DFT results

[r2SCAN meta-GGA] monoclinic zirconium(IV) oxide, Ge_{Zr}-Ge_{Zr}, charge -2, atom: Ge with 6 O at 1.86 to 2.25 Å, part of the defect: ground-state partial charge on germanium from Bader analysis = 2.48 e
[r2SCAN on r2SCAN+rVV10 geometries] H-terminated Si0.5Ge0.5(100)-(2×1) (one H per dimer atom), surface Ge atom (bonded to H, Si and Ge, and to S of the adsorbate; 0.1 Å below the adsorbate-free surface's top heavy atom) beside reacted SF4 (split into F3S (on Ge) and F (on Si)), at a coverage of 0.82/nm² (remark: one random arrangement of the alloy; other products may be lower): initial-state Bader charge of Ge (no core hole) = 0.50 e, Ge Bader charge (core-hole state, incl. hole charge) = 0.19 e
[r2SCAN meta-GGA] alpha-quartz GeO2 [P3121], Hf on Ge's site, charge 0, atom: Ge with 4 O at 1.73 to 1.76 Å, 3.3 Å from the defect: ground-state partial charge on germanium from Bader analysis = 2.51 e, shift in the QTAIM atomic charge of Ge from its value in the defect-free crystal = -0.01 e
[r2SCAN meta-GGA] diamond-cubic germanium, Sn_{Ge}-F_{i}, at the measured lattice, charge +1, atom: Ge with 1 F at 1.88 Å and 3 Ge at 2.42 to 2.43 Å, 1.9 Å from the defect: ground-state partial charge on germanium from Bader analysis = 0.42 e, shift in the QTAIM atomic charge of Ge from its value in the defect-free crystal = 0.42 e